Relaxed structures from a DFT study of an N dangling bond (backed by two Si and one Ga) near the interface of Si3N4 on the polar faces of Al0.25Ga0.75N

They can include metastable forms and reference structures, such as a clean host or a free molecule. Learned potentials proposed many of the starting structures, and made any amorphous part.

A reaction's end (Al20Ga55H21N146Si50), relaxed in HSE06:
292
Lattice="11.4786 0 0 -0.4415 11.4701 0 -0.3003 -0.2072 23.7841" pbc="T T T"
H 7.297 10.313 0.019
N 10.2 1.201 0.471
N 0.041 6.633 0.533
N 9.175 4.41 0.678
N 6.992 1.98 0.797
N 3.833 2.714 0.832
N 0.753 3.523 0.835
N 6.092 5.027 0.767
N 2.124 8.9 0.847
N 10.564 9.682 0.828
N 4.306 11.075 0.768
N 8.307 7.373 0.92
N 5.245 8.041 0.916
N 1.637 0.416 0.952
N 3.102 5.807 0.959
N 7.473 10.42 1.005
Ga 8.742 2.499 1.247
Ga 10.142 7.859 1.338
Al 9.253 10.969 1.321
Ga 6.54 0.274 1.423
Ga 3.363 0.893 1.437
Al 0.408 1.678 1.357
Ga 5.689 3.19 1.4
Ga 10.953 4.872 1.397
Ga 7.835 5.574 1.446
Ga 1.79 7.051 1.378
Al 0.84 10.19 1.426
Ga 2.582 4.096 1.46
Al 4.764 6.268 1.457
Ga 6.989 8.63 1.548
Ga 3.902 9.329 1.498
N 9.228 10.937 3.236
N 0.359 1.756 3.272
N 8.793 2.515 3.252
N 10.965 4.846 3.308
N 10.103 7.84 3.295
N 0.862 10.076 3.331
N 6.528 0.204 3.369
N 3.495 0.954 3.382
N 5.663 3.32 3.357
N 2.576 4.054 3.405
N 7.827 5.546 3.368
N 4.827 6.327 3.376
N 1.734 7.111 3.372
N 3.899 9.32 3.421
N 6.95 8.612 3.453
Ga 1.688 0.446 3.921
Ga 10.099 1.241 3.944
Ga 6.999 2.011 3.932
Al 3.042 5.828 3.925
Ga 10.547 9.647 3.935
Ga 3.905 2.754 3.991
Ga 0.804 3.52 3.967
Ga 9.204 4.285 3.955
Al 6.09 5.054 3.978
Ga -0.033 6.607 3.996
Ga 8.332 7.341 3.983
Al 5.217 8.077 4.018
Al 2.14 8.853 4
Ga 7.454 10.434 3.973
Ga 4.347 11.142 4.037
N 3 5.84 5.85
N 1.694 0.459 5.892
N 10.097 1.225 5.893
N 6.989 1.955 5.902
N 3.896 2.748 5.93
N 0.775 3.542 5.92
N 9.252 4.297 5.903
N 6.108 5.04 5.862
N -0.032 6.557 5.944
N 8.336 7.358 5.917
N 5.194 8.126 5.896
N 2.165 8.85 5.9
N 10.535 9.649 5.883
N 7.423 10.453 5.922
N 4.37 11.127 5.986
Al 6.55 0.21 6.537
Ga 8.763 2.494 6.519
Ga 5.67 3.255 6.537
Ga 2.57 4.048 6.524
Al 10.983 4.799 6.527
Ga 7.875 5.555 6.503
Ga 4.775 6.317 6.519
Al 1.722 7.09 6.494
Ga 10.113 7.873 6.54
Ga 6.977 8.643 6.512
Al 3.896 9.362 6.526
Ga 9.211 10.915 6.549
Ga 3.454 0.962 6.565
Ga 0.383 1.735 6.559
Ga 0.83 10.143 6.551
N 6.539 0.212 8.438
N 10.991 4.787 8.422
N 7.828 5.549 8.437
N 1.726 7.09 8.383
N 3.924 9.325 8.414
N 3.425 0.997 8.523
N 0.414 1.698 8.525
N 8.759 2.495 8.459
N 5.633 3.279 8.493
N 2.612 4.003 8.483
N 4.828 6.311 8.477
N 10.106 7.909 8.48
N 6.948 8.624 8.454
N 0.842 10.185 8.521
N 9.21 10.912 8.495
Ga 9.199 4.303 9.033
Ga -0.04 6.6 9.029
Ga 8.314 7.356 9.022
Al 5.225 8.086 9.031
Ga 10.087 1.225 9.126
Ga 6.983 1.993 9.101
Al 3.899 2.753 9.105
Ga 0.843 3.511 9.132
Al 6.108 5.027 9.055
Ga 3.022 5.81 9.092
Ga 2.154 8.853 9.105
Ga 7.431 10.408 9.104
Ga 4.314 11.131 9.068
Al 1.716 0.451 9.158
Ga 10.551 9.697 9.206
N 6.128 4.994 10.949
N 8.344 7.375 10.93
N 5.211 8.078 10.918
N 3.903 2.76 11.004
N 9.195 4.307 10.956
N 2.965 5.836 11.039
N -0.02 6.637 10.954
N 4.264 11.044 11.005
N 1.68 0.446 11.072
N 10.072 1.287 11.06
N 7.039 1.976 11.07
N 0.821 3.493 11.128
N 2.178 8.8 11.074
N 7.43 10.408 11.058
N 10.547 9.756 11.22
Ga 10.966 4.859 11.526
Ga 6.467 0.162 11.613
Al 0.352 1.701 11.641
Al 8.792 2.566 11.588
Ga 5.67 3.22 11.632
Ga 7.863 5.613 11.583
Ga 4.784 6.266 11.557
Ga 10.098 7.904 11.604
Ga 6.985 8.597 11.563
Al 3.928 9.263 11.595
Ga 3.465 0.957 11.705
Al 1.668 7.066 11.671
Ga 2.605 4.05 11.78
Ga 0.932 10.115 11.826
Ga 9.111 11.041 11.866
H 0.273 1.508 13.226
H 3.609 1.099 13.282
N 6.055 0.011 13.441
N 8.968 2.941 13.389
N 10.8 5.196 13.459
N 8.085 5.764 13.498
N 5.01 6.095 13.457
N 1.392 7.149 13.549
N 9.994 7.817 13.504
N 6.978 8.267 13.452
N 4.059 8.677 13.553
N 8.987 0.024 13.747
N 5.572 3.132 13.745
N 2.947 4.276 13.662
N 1.584 9.819 13.801
H -0.012 4.533 13.873
Si 9.153 4.554 13.934
H 4.271 9.615 13.932
H 6.543 3.39 13.953
Si 8.394 7.405 14.002
Si 5.49 7.604 14.039
Si -0.216 6.833 14.113
Si 4.55 4.644 14.216
H 0.449 2.655 14.296
Si 2.393 8.331 14.305
Si 6.989 11.187 14.442
Si 5.658 1.348 14.476
Si 8.871 1.646 14.503
N 0.558 3.373 15.023
H 9.871 10.52 14.951
Si 2.173 3.909 15.127
Si 0.966 10.603 15.096
N 7.286 1.381 15.158
N 1.545 0.789 15.408
N 10.706 10.659 15.53
N 9.202 4.325 15.604
N 3.364 2.755 15.72
N 8.468 7.869 15.711
N 4.671 0.488 15.784
N 10.11 1.825 15.76
N 5.69 7.652 15.753
N 6.592 10.185 15.771
N 4.697 4.845 15.95
N -0.389 6.789 15.869
Si 10.603 3.456 16.02
N 2.807 8.05 16.005
Si -0.056 0.871 16.161
Si 3.056 1.193 16.158
H 9.06 5.123 16.205
N 1.94 5.257 16.256
Si 7.031 8.603 16.279
Si 9.799 7.571 16.746
Si 4.377 7.936 16.743
N 1.272 10.013 16.734
Si 4.537 3.359 16.847
Si 5.285 10.873 16.762
H 6.418 2.07 16.922
Si 0.484 5.748 17.006
Si 3.434 5.404 17.055
Si -0.348 10.198 17.198
Si 2.514 9.161 17.438
N 4.24 9.587 17.367
N 11.062 4.212 17.465
N 5.694 2.375 17.581
H 6.806 6.054 17.696
N 2.595 1.37 17.794
N 10.283 8.922 17.782
N -0.137 0.317 17.854
N 9.397 6.433 17.947
N 6.845 0.129 18.03
N 4.047 6.714 17.951
N 7.078 8.777 18
N 3.497 4.021 18.066
H 2.1 0.613 18.237
N 0.595 6.753 18.438
H 8.776 2.135 18.454
Si 7.924 5.995 18.652
Si 7.362 10.368 18.726
Si 2.677 2.747 18.802
Si 10.059 3.895 18.903
Si 5.908 1.289 19.005
N 9.651 2.209 18.965
N 8.355 4.433 19.202
Si 10.565 6.514 19.23
N 2.102 8.854 19.173
Si 10.361 0.692 19.285
N 8.976 10.68 19.345
Si 10.095 9.3 19.494
Si 6.499 8.133 19.563
Si 4.271 6.286 19.67
N 4.979 -0.055 19.807
N 1.3 3.04 19.825
Si 1.598 7.271 19.782
N 10.93 4.981 19.932
N 3.81 2.304 19.987
N 5.422 4.913 20.029
N 2.559 5.87 20.124
N 7.494 6.868 20.099
N 4.892 7.935 20.116
N 6.394 2.49 20.226
N 9.892 7.778 20.169
N 6.641 9.76 20.167
Si 7.104 4.058 20.297
N 2.139 0.325 20.355
N -0.029 9.9 20.421
Si 1.72 10.069 20.42
Si 1.124 4.665 20.47
Si 4.894 3.375 20.616
Si 4.784 9.749 20.647
Si 3.773 0.739 20.655
Si 1.131 1.609 20.905
H -0.384 10.712 20.94
N 10.99 0.943 20.993
Si 8.687 7.376 21.321
H 0.142 8.224 21.347
N 0.691 7.368 21.396
N 3.14 9.894 21.512
Si 7.26 10.096 21.767
N 8.375 0.28 22.015
N 7.347 4.326 22.034
N 0.771 4.833 22.182
N 9.543 6.033 22.211
N 8.201 8.749 22.171
N 5.53 10.154 22.249
H 7.568 0.831 22.327
N 4.066 0.942 22.332
N 4.509 3.646 22.271
Si 9.81 1.257 22.383
N 1.667 2.301 22.393
N 10.108 3.036 22.381
H 5.465 6.14 22.396
Si -0.17 6.242 22.496
Si 8.957 4.407 22.69
Si 5.763 4.751 22.797
Si 4.051 10.83 22.805
Si 3.422 2.415 22.897
Si 0.368 3.352 22.897
H 1.893 8.681 23.611
H 10.216 9.457 23.591
H 7.953 7.325 23.696
H 4.975 7.883 23.681
